Q: What does r²SCAN+rVV10 give for cubic Ru2TaIn in Fm-3m?
A: The density is 13.16 g/cm³, the energy above competing phases is -100 meV/atom and the cohesive energy is 6.53 eV/atom.